Calculated properties

compound, symmetry, method, plasma frequency [eV], root-mean-square Fermi velocity [×10⁵ m/s], λ × ρ_0 [×10⁻¹⁶ Ω m²], plasma frequency along the direction where it is lowest [eV], largest principal value of ω_p [eV], ρ × λ (best axis) [×10⁻¹⁶ Ω m²]
Mg5 Y1, No. 191, DFT (r2SCAN), 4.48, 6.20, 16.0, 4.13, 5.10, 12.6